DFT results

crystal & symmetry & case & theory & remark & result \\
\hline
Cd₄Hg₂Se₅Te & Cm & V_{Cd}× (site 2 of 4), 36-atom supercell, referenced to the pure elements & PBEsol & - & formation enthalpy 2.79 eV \\
La4IrSe2S & P2/m & - & BLYP & - & DOS within ~0.4 eV of EF 0.709 states/eV per atom \\
As₃Cd₂KMg₂(11-20) & R-3m & 6.6-Å-thick slab & r²SCAN & - & γ_surf 0.57 J m⁻² \\
Fe4Co2SnSi & P-4m2 & - & PET-OMat-S (machine-learned potential) & - & G_Hill 83.36 GPa; Hill-averaged Young's modulus 218.3 GPa; single-crystal elastic constant C11 320.5 GPa; single-crystal elastic constant C12 74.76 GPa; single-crystal elastic constant C13 170.4 GPa; single-crystal elastic constant C33 248.7 GPa \\
TiTaFeCo & F-43m & neutral Ta-on-Co antisite, 32-atom cell & r²SCAN & - & mean radial displacement of the defect's first coordination shell (positive outward) 0.048 Å; largest displacement of a host atom 0.055 Å \\
Ga₄Mn & Im-3m & Al_{Mn}, substituted fraction x = 1/8 & PBEsol & - & substitutional energy 2.97 eV \\
BaGa4O7 & C2/c & neutral O vacancy (site 2 of 4), 24-atom cell, from the pure elements & r²SCAN & - & formation enthalpy 4.52 eV \\
CdCoC2O6 & R-3 & S substituting for O, 1 in 24 & r²SCAN & - & unit cell dimension a 4.837 Å; unit-cell parameter c 15.78 Å; mean separation between the doped site and its nearest neighbour (NN) 1.716 Å; relative variation of the volume per atom 3.342 % \\
AuPt₄(101) & I4/m & 10.0-Å-thick slab & rev-vdW-DF2 & - & DOS within ~0.2 eV of EF 1.553 states/eV per atom \\
K₃O₄Pt₂ & Cmcm & V_{Pt}× (site 2 of 2), 36-atom supercell, referenced to the pure elements & PET-OMat-S (machine-learned potential) & - & formation enthalpy 1.48 eV \\
AgInS2 & Pmn21 & (100) surface, 10.3 Å film & r2SCAN+D4 & - & EA 4.60 eV \\
HfIn₂TiZr₈ & C2/m & - & PBEsol & - & atomic volume 21.4 Å³/atom \\
L12 Rh₃V & - & Ta_{V}, substituted fraction x = 1/8 & PBEsol & - & DOS within ~0.4 eV of EF 0.710 states/eV per atom \\
AlAuScZn & F-43m & - & r²SCAN & - & formation energy -0.58 eV per atom \\
CSi₂Sn₃ & Cm & - & MS2 & doubtful: it includes the strain energy of another functional's geometry & formation energy 0.44 eV per atom \\
Hf2ZrTaFe8 & P3m1 & - & r2SCAN+rVV10 & - & DOS within ~0.4 eV of EF 0.598 states/eV per atom; spin polarization near the Fermi level 8.31 %; maximum local spin moment 2.571 Bohr magnetons \\
PtRh₂ & P-3m1 & Al_{Pt}, substituted fraction x = 1/9 & MACE-MPA-0 (machine-learned potential) & - & substitutional energy -2.29 eV \\
As₂O₃ (arsenic(III) oxide) & - & Ge_{As} (site 2 of 2) in a sheet, substituted fraction x = 1/8 & WC & - & EA 4.61 eV \\
BrCl₂LiMg & P2₁/m & - & HISS+SOC & - & calculated bandgap energy 6.67 eV \\
AsSbY₂ & R-3m & Pb_{Y}, substituted fraction x = 1/14 & r2SCAN+SOC & - & DOS within ~0.4 eV of EF 0.195 states/eV per atom \\
CCaNNi & P4/nmm & B_{N}, substituted fraction x = 1/8 & PBEsol+DMFT & - & largest paramagnetic-state d-shell local moment at long times 0.023 Bohr magnetons; largest instantaneous d-shell magnetic moment 0.829 Bohr magnetons \\
Cd₃S₄Zn & R3m & V_{Cd}× (site 1 of 3), 32-atom supercell, referenced to the pure elements & MACE-MPA-0 (machine-learned potential) & - & formation enthalpy 2.86 eV \\
RhSc₃(010) & Pnma & 4.2-Å-thick slab & PBEsol & - & γ_surf 1.34 J m⁻² \\
LiCrGe2O6 & C2/c & (010) surface, 8.5 Å film & PBEsol+DMFT & - & largest paramagnetic-state d-shell local moment at long times 2.931 Bohr magnetons; largest instantaneous d-shell magnetic moment 3.066 Bohr magnetons \\
Ag₂Au₉Mn & P4/mmm & Au_{Ag}×, calculated in a cell of 24 atoms & LDA & not the ground state & DOS within ~0.4 eV of EF 0.369 states/eV per atom; spin polarization near the Fermi level -22.05 %; total spin moment per cell 8.826 Bohr magnetons; maximum local spin moment 4.086 Bohr magnetons \\
AuAgIn & I4mm & (100) surface, 10.7 Å film & r2SCAN+SOC & - & WF 4.43 eV \\
BaPbF₆ (barium hexafluoroplumbate) & R-3m & Hᵢ×, 24-atom supercell, referenced to the pure elements & r²SCAN & - & formation enthalpy 0.09 eV \\
Mo₂RhV₃(101) & P4/mmm & 11.5-Å-thick slab & HSE06 & doubtful: it includes the strain energy of another functional's geometry & γ_surf 3.01 J m⁻² \\
Ca₃Mg₄(101) & I4/mmm & 11.1-Å-thick slab & r²SCAN & doubtful & DOS within ~0.2 eV of EF 0.680 states/eV per atom \\
F₁₃KSb₄ & I-4 & V_{Sb}×, 36-atom supercell, referenced to the pure elements & SevenNet-l3i5+D3(BJ) (machine-learned potential) & - & formation enthalpy 4.62 eV \\
Ag₂F₅Zn(110) & Cmcm & 8.0-Å-thick slab & HSE06 & - & calculated bandgap energy 0.18 eV \\
Pd₂S₃Se & Pc & - & HSE06 & - & calculated bandgap energy 0.86 eV \\